## pristine (101) face of TiO2 in the anatase structure, ordered monolayer of the sulfonic acid C4H10O3S (R-SO3H → RSO3* + H*, R = butyl, H* on a surface anion), 2.58 molecules per square nanometre, with 1 in the computational cell
BEEF-vdW on rev-vdW-DF2 geometries results
remark: this kind of calculation missed its lab check; such changes were mostly too negative
work function shift ΔΦ on coating (vacuum-level step, excluding band bending): -0.12 eV

## bare (0001)-oriented α-Al2O3 substrate, ordered monolayer of the phosphonic acid C11H23O3P (R-PO(OH)2 → RPO3H* + H*, R = undec-10-enyl, H* on a surface anion), 3.41 molecules per square nanometre, with 2 in the computational cell
rev-vdW-DF2 results
remark: this kind of calculation missed its lab check; such changes were mostly too negative; protons moved, so the layer isn't quite the equation's product; includes a rearrangement of the surface
work function shift ΔΦ on coating (vacuum-level step, excluding band bending): 0.66 eV

## clean monoclinic ZrO2(-111), ordered monolayer of the carboxylic acid C7H6O2 (R-COOH → RCOO* + H*, R = phenyl, H* on a surface anion), 4.51 molecules per square nanometre, with 2 in the computational cell
optB88-vdW on rev-vdW-DF2 geometries results
remark: this kind of calculation missed its lab check; such changes were mostly too negative
work function shift ΔΦ on coating (vacuum-level step, excluding band bending): -1.84 eV

## pristine Cu(111), ordered monolayer of the phosphonic acid C18H39O3P (R-PO(OH)2 → RPO3* + H2, R = octadecyl), 5.21 molecules per square nanometre, with 2 in the computational cell
r2SCAN+rVV10 on rev-vdW-DF2 geometries results
remark: this kind of calculation missed its lab check; such changes were mostly too negative; includes a rearrangement of the surface
work function shift ΔΦ on coating: -0.59 eV

## pristine Ag(111), ordered monolayer of the phosphonic acid C12H27O3P (R-PO(OH)2 → RPO3H* + ½ H2, R = dodecyl), 4.63 molecules per square nanometre, with 1 in the computational cell
r2SCAN+rVV10 on rev-vdW-DF2 geometries results
remark: this kind of calculation missed its lab check; such changes were mostly too negative
work function shift ΔΦ on coating: -0.72 eV

## clean TiN(100) surface, ordered monolayer of the phosphonic acid C12H11O3P (R-PO(OH)2 → RPO3H* + ½ H2, R = biphenyl-4-yl), 4.48 molecules per square nanometre, with 2 in the computational cell
BEEF-vdW on rev-vdW-DF2 geometries results
remark: this kind of calculation missed its lab check; such changes were mostly too negative
work function shift ΔΦ on coating: 0.13 eV

## clean monoclinic HfO2(001), ordered monolayer of the phosphonic acid C8H19O3P (R-PO(OH)2 → RPO3H* + H*, R = octyl, H* on a surface anion), 3.79 molecules per square nanometre, with 1 in the computational cell
optB88-vdW on rev-vdW-DF2 geometries results
remark: this kind of calculation missed its lab check; such changes were mostly too negative
work function shift ΔΦ on coating (vacuum-level step, excluding band bending): -1.53 eV

## pristine Mo(110), ordered monolayer of the carboxylic acid C12H24O3 (R-COOH → RCOO* + ½ H2, R = 11-hydroxyundecyl), 4.09 molecules per square nanometre, with 2 in the computational cell
r2SCAN+rVV10 on rev-vdW-DF2 geometries results
remark: this kind of calculation missed its lab check; such changes were mostly too negative; a carboxylate has bent over, and binds through its carbon too
work function shift ΔΦ on coating: -1.37 eV

## bare wurtzite ZnO(10-10), ordered monolayer of the thiol C4H10S (R-SH → RS* + H*, R = butyl, H* on a surface anion), 4.47 molecules per nm², 3 per cell
rev-vdW-DF2 results
remark: this kind of calculation missed its lab check; such changes were mostly too negative
work function shift ΔΦ on coating (vacuum-level step, excluding band bending): -0.73 eV

## pristine W(110), ordered monolayer of the thiol C12H23F3S (R-SH → RS* + ½ H2, R = 12,12,12-trifluorododecyl), 4.72 molecules per square nanometre, with 1 in the computational cell
r2SCAN+rVV10 on rev-vdW-DF2 geometries results
remark: this kind of calculation missed its lab check; such changes were mostly too negative
work function shift ΔΦ on coating: -0.91 eV

## pristine Ru(0001), ordered monolayer of the alkyne C14H26 (R-C≡CH → RCC* + ½ H2, R = dodecyl), 3.97 molecules per square nanometre, with 1 in the computational cell
r2SCAN+rVV10 on rev-vdW-DF2 geometries results
remark: this kind of calculation missed its lab check; such changes were mostly too negative
work function shift ΔΦ on coating: -1.28 eV

## bare monoclinic WO3(001), ordered monolayer of the thiol C4H10S (R-SH → RS* + H*, R = butyl, H* on a surface anion), 1.84 molecules per nm², 1 per cell
optB88-vdW on rev-vdW-DF2 geometries results
remark: this kind of calculation missed its lab check; such changes were mostly too negative; protons moved, so the layer isn't quite the equation's product
work function shift ΔΦ on coating (vacuum-level step, excluding band bending): -1.34 eV

## (101) surface of α-cristobalite SiO2 with a single-silanol density of 4.9 nm⁻², ordered monolayer of the aminosilane C16H21NSi (O-H* + R-SiMe2(NMe2) → O-SiMe2R* + HNMe2, R = biphenyl-4-yl), 2.45 molecules per square nanometre, with 2 in the computational cell
BEEF-vdW on rev-vdW-DF2 geometries results
remark: this kind of calculation missed its lab check; such changes were mostly too negative
work function shift ΔΦ on coating (vacuum-level step, excluding band bending): -0.68 eV

## clean Cu2O(111) surface, ordered monolayer of the thiol C11H22S (R-SH → RS* + H*, R = undec-10-enyl, H* on a surface anion), 3.23 molecules per square nanometre, with 1 in the computational cell
rev-vdW-DF2 results
remark: this kind of calculation missed its lab check; such changes were mostly too negative; a non-stoichiometric surface may be more stable; includes a rearrangement of the surface
work function shift ΔΦ on coating (vacuum-level step, excluding band bending): -1.16 eV

## pristine Ta(110), ordered monolayer of the phosphonic acid C6H7O3P (R-PO(OH)2 → RPO3H* + ½ H2, R = phenyl), 5.21 molecules per square nanometre, with 2 in the computational cell
BEEF-vdW on rev-vdW-DF2 geometries results
remark: this kind of calculation missed its lab check; such changes were mostly too negative; a proton has passed between the heads, so the equation gives their average form
work function shift ΔΦ on coating: -2.83 eV

## pristine Co(0001), ordered monolayer of the thiol C11H24OS (R-SH → RS* + ½ H2, R = 11-hydroxyundecyl), 3.81 molecules per square nanometre, with 1 in the computational cell
r2SCAN+rVV10 on rev-vdW-DF2 geometries results
remark: this kind of calculation missed its lab check; such changes were mostly too negative
work function shift ΔΦ on coating: -2.80 eV

## pristine Pt(111), ordered monolayer of the thiol C4H10S (R-SH → RS* + ½ H2, R = butyl), 5 molecules per square nanometre, with 1 in the computational cell
rev-vdW-DF2 results
remark: this kind of calculation missed its lab check; such changes were mostly too negative
work function shift ΔΦ on coating: -2.34 eV

## bare Au(111), ordered monolayer of the thiol C12H10S (R-SH → RS* + ½ H2, R = biphenyl-4-yl), 3.92 molecules per nm², 2 per cell
optB88-vdW on rev-vdW-DF2 geometries results
remark: this kind of calculation missed its lab check; without the metal adatoms that real thiolates bind; such changes were mostly too negative; noisy by about 0.05 eV; without the herringbone reconstruction
work function shift ΔΦ on coating: -1.33 eV

## bare rutile SnO2(110), ordered monolayer of the thiol C18H38S (R-SH → RS* + H*, R = octadecyl, H* on a surface anion), 2.33 molecules per square nanometre, with 1 in the computational cell
r2SCAN+rVV10 on rev-vdW-DF2 geometries results
remark: this kind of calculation missed its lab check; sensitive to the slab's thickness; such changes were mostly too negative
work function shift ΔΦ on coating (vacuum-level step, excluding band bending): -1.08 eV